Calculated properties

PET-OMat-S (machine-learned potential) run on Au₃NiMn₂ [Cmmm] finished: Hill shear modulus = 41.21 GPa, Young's modulus (Voigt–Reuss–Hill average) = 112.2 GPa, highest zone-center phonon frequency of the computed cell = 218.8 cm^-1, Poisson's ratio νH in the Hill approximation = 0.362, polycrystalline longitudinal elastic wave velocity vl = 3.760 km/s, transverse elastic wave velocity in the polycrystal = 1.751 km/s
MACE-MPA-0 (machine-learned potential) run on In₂CuNaSe₄ [I4̄2m] finished: Hill shear modulus = 11.85 GPa, Young's modulus (Voigt–Reuss–Hill average) = 32.29 GPa, elastic constant C11 = 49.41 GPa, elastic constant C12 = 35.21 GPa, elastic constant C13 = 33.27 GPa, elastic constant C33 = 48.71 GPa
MACE-MPA-0 (machine-learned potential) run on Ni₂PtPdSi₄ [P1], ordering with P1 symmetry, 67% of pairs unlike finished: Hill shear modulus = 69.99 GPa, Young's modulus (Voigt–Reuss–Hill average) = 184.1 GPa, highest zone-center phonon frequency of the computed cell = 372.1 cm^-1, energy per atom referenced to the Pm atomic arrangement = -1.936 meV per atom, Poisson's ratio νH in the Hill approximation = 0.315, polycrystalline longitudinal elastic wave velocity vl = 5.645 km/s
MACE-MPA-0 (machine-learned potential) run on SnAl₇Ir₂Ba₂ [P2/m] finished: Hill shear modulus = 25.90 GPa, Young's modulus (Voigt–Reuss–Hill average) = 68.25 GPa, Poisson's ratio νH in the Hill approximation = 0.318, polycrystalline longitudinal elastic wave velocity vl = 4.030 km/s, transverse elastic wave velocity in the polycrystal = 2.083 km/s, θD from elastic constants = 246.2 K
MACE-MPA-0 (machine-learned potential) run on InIrCa₂O₆ [C2/m] finished: Hill shear modulus = 44.90 GPa, Young's modulus (Voigt–Reuss–Hill average) = 121.3 GPa, Poisson's ratio νH in the Hill approximation = 0.350, polycrystalline longitudinal elastic wave velocity vl = 5.582 km/s, transverse elastic wave velocity in the polycrystal = 2.679 km/s, θD from elastic constants = 383.1 K
GGA-PBEsol run on Tl3Bi3Te5Se [Cm] finished: Hill shear modulus = 15.42 GPa, Young's modulus (Voigt–Reuss–Hill average) = 40.16 GPa, Poisson's ratio νH in the Hill approximation = 0.302, polycrystalline longitudinal elastic wave velocity vl = 2.591 km/s, transverse elastic wave velocity in the polycrystal = 1.379 km/s
SevenNet-0 (machine-learned potential) run on ZnCu₆Ni [P4/mmm] finished: Hill shear modulus = 34.53 GPa, Young's modulus (Voigt–Reuss–Hill average) = 95.61 GPa, elastic constant C11 = 188.6 GPa, elastic constant C12 = 94.67 GPa, elastic constant C13 = 125.5 GPa, elastic constant C33 = 174.5 GPa
PET-OMat-S (machine-learned potential) run on InNi₈Ca₃ [R3m] finished: Hill shear modulus = 46.49 GPa, Young's modulus (Voigt–Reuss–Hill average) = 121.0 GPa, elastic constant C11 = 167.3 GPa, elastic constant C12 = 72.08 GPa, elastic constant C13 = 65.21 GPa, elastic constant C33 = 176.1 GPa
MACE-MPA-0 (machine-learned potential) run on Hg₂Mg₄SeTe₅ [Cm] finished: Hill shear modulus = 13.44 GPa, Young's modulus (Voigt–Reuss–Hill average) = 35.68 GPa, Poisson's ratio νH in the Hill approximation = 0.328, polycrystalline longitudinal elastic wave velocity vl = 3.264 km/s, transverse elastic wave velocity in the polycrystal = 1.653 km/s, θD from elastic constants = 169.9 K
SevenNet-l3i5 (machine-learned potential) run on MnHf₂S₄ [C2/m] finished: Hill shear modulus = 39.71 GPa, Young's modulus (Voigt–Reuss–Hill average) = 102.7 GPa, Poisson's ratio νH in the Hill approximation = 0.294, polycrystalline longitudinal elastic wave velocity vl = 4.457 km/s, transverse elastic wave velocity in the polycrystal = 2.408 km/s, θD from elastic constants = 301.4 K
GAM run on RaO [P6₃mc] finished: Hill shear modulus = 10.07 GPa, Young's modulus (Voigt–Reuss–Hill average) = 27.96 GPa, E − E_rocksalt = -12.55 meV per atom, Poisson's ratio νH in the Hill approximation = 0.388, polycrystalline longitudinal elastic wave velocity vl = 2.869 km/s
MACE-MPA-0 (machine-learned potential) run on InPtZr [P6̄2m] finished: Hill shear modulus = 46.12 GPa, Young's modulus (Voigt–Reuss–Hill average) = 123.7 GPa, elastic constant C11 = 211.1 GPa, elastic constant C12 = 115.6 GPa, elastic constant C13 = 103.5 GPa, elastic constant C33 = 136.7 GPa